Calculated properties

compound & space group & method & result \\
\hline
KCo$_{2}$F$_{6}$ & Pmn2$_{1}$, no. 31 & r²SCAN+U & maximum local moment m$_{max}$ 3.06 Bohr magnetons; saturation magnetization 0.09 T; ferromagnetic stabilization energy relative to the lowest competing magnetic order -105 meV per magnetic atom \\
Mn$_{2}$Fe$_{2}$PtZn & P4/nmm, no. 129 & DFT-r2SCAN & maximum local moment m$_{max}$ 3.80 Bohr magnetons; saturation magnetization 0.00 T; magnitude of the spin polarization at the Fermi level 0.0 %; ferromagnetic stabilization energy relative to the lowest competing magnetic order -153 meV per magnetic atom \\